Calculated properties

monoclinic CoGe (space group C2/m, monoclinic), shear strain of +3% between the [010] and [100] directions; r²SCAN; density of states within about 0.2 eV of the Fermi energy 0.523 states/eV per atom
NaAg4Sn2 (space group R-3m); PBE+D3(BJ); density of states within about 0.2 eV of the Fermi energy 0.387 states/eV per atom
BiAuH₄ (space group Cmmm, orthorhombic), P = 4.5 GPa; optB88-vdW (remark: doubtful: the k-mesh, or the interpolation on it, may be too coarse); density of states within about 0.2 eV of the Fermi energy 0.210 states/eV per atom
MoVN₂ (space group P6̄m2, hexagonal), (0001) biaxial strain, ε_∥ = -1.5%, ε_⊥ = 0; PBE; density of states within about 0.2 eV of the Fermi energy 0.490 states/eV per atom
Si₃GeSn₂ (space group Imm2, orthorhombic), (001) in-plane biaxial strain of -2%; LDA; density of states within about 0.2 eV of the Fermi energy 0.086 states/eV per atom; E_strain 7.900 meV/atom; mean in-plane stress σ_∥ (positive = tensile) -2.666 GPa
Sc₂NbMg (space group Pmm2, orthorhombic), P = 8 GPa; PBEsol; density of states within about 0.2 eV of the Fermi energy 1.129 states/eV per atom
ReWS₂Te₂ (space group P6̄m2, hexagonal); PBE; density of states within about 0.2 eV of the Fermi energy 0.306 states/eV per atom
InAuPd₂ (space group Fm3̄m, cubic); SCAN; density of states within about 0.2 eV of the Fermi energy 0.373 states/eV per atom; mean magnitude of the group velocity on the Fermi surface 9.295 10⁵ m/s